Computed values

When orthorhombic Na3Ag2F5 (space group Immm, No. 71) is calculated with PBE, the a-axis length is 3.377 Å, the length of lattice vector b is 4.851 Å, the c lattice constant is 17.43 Å, the crystallographic density D_x is 4.415 g/cm3, the nearest-neighbor distance averaged over all atoms is 2.375 Å and the Na–neighbour distance averaged over the 6 closest atoms is 2.398 Å.

We ran PBE on Ni_Cr in tetragonal CuAlCr4S8 (space group I-4m2, No. 119) (site fraction 1/8) and found that its a-axis length is 7.024 Å, its c lattice constant is 9.921 Å, its average nearest-neighbor distance at the 6-coordinate dopant site is 2.366 Å and its volume change per atom is -1.077 %.

We ran PBE on Ga3AlAs3Sb (space group P3m1) and found that its a-axis length is 4.143 Å and its c lattice constant is 13.66 Å.

When Cd substituting for In in In2GaAlO6 (space group P-6m2) (1 in 6) is calculated with PBEsol, the a-axis length is 3.301 Å, the c lattice constant is 12.00 Å, the average nearest-neighbor distance at the 6-coordinate dopant site is 2.265 Å and the volume change per atom is 0.621 %.

We ran PBEsol on tetragonal tungstia (space group P4/nmm, No. 129) and found that its a-axis length is 5.314 Å, its c lattice constant is 3.938 Å, its crystallographic density D_x is 6.925 g/cm3 and its W–neighbour distance averaged over the 6 closest atoms is 1.921 Å. In experiments on it, a = 5.25, c = 3.915 Å (tetragonal, above 700 °C). In experiments on WO3 (P21/c), the density is 7.16 g/cm³ (specific gravity).

When O_N (site 1 of 8) in monoclinic ordered Ge1.5Si1.5N4 (space group Cc, No. 9) (site fraction 1/16) is calculated with PBE, the a-axis length is 8.122 Å, the length of lattice vector b is 14.03 Å, the c lattice constant is 5.845 Å, the average nearest-neighbor distance at the 3-coordinate dopant site is 1.917 Å and the volume change per atom is 1.597 %.

When VReB4 (space group P-6m2) is calculated with PBEsol, the a-axis length is 2.852 Å, the c lattice constant is 7.507 Å, the crystallographic density D_x is 8.808 g/cm3, the nearest-neighbor distance averaged over all atoms is 1.916 Å and the smallest interatomic separation is 1.772 Å.

We ran r2SCAN on a sheet of Mg2ZnCl6 and found that its a-axis length is 3.600 Å, its length of lattice vector b is 18.69 Å, its nearest-neighbor distance averaged over all atoms is 2.480 Å, its thickness t measured between outermost atomic centres is 2.747 Å and its Zn–neighbour distance averaged over the 6 closest atoms is 2.471 Å.

When Ag substituting for Mg (site 2 of 2) in Mg4GeSnO8 (space group P3m1) (1 in 8) is calculated with PBE, the a-axis length is 6.208 Å, the c lattice constant is 5.165 Å, the average nearest-neighbor distance at the 6-coordinate dopant site is 2.350 Å and the volume change per atom is 3.270 %.

We ran PBEsol on Li8P2BrCl (space group P2/m) and found that its a-axis length is 7.289 Å, its length of lattice vector b is 4.210 Å and its c lattice constant is 7.574 Å.

We ran PBEsol on YGaO3 (space group R32) and found that its a-axis length is 5.395 Å, its c lattice constant is 14.25 Å, its crystallographic density D_x is 5.731 g/cm3, its nearest-neighbor distance averaged over all atoms is 2.062 Å and its Y–neighbour distance averaged over the 6 closest atoms is 2.257 Å.

We ran PBEsol on diamond cubic elemental silicon and found that its a-axis length is 5.431 Å, its crystallographic density D_x is 2.329 g/cm3, its nearest-neighbor distance averaged over all atoms is 2.352 Å and its Si–neighbour distance averaged over the 4 closest atoms is 2.352 Å. Experiment gives it a = 5.431 Å (diamond, 298 K) and a density of 2.33 g/cm³ (bulk).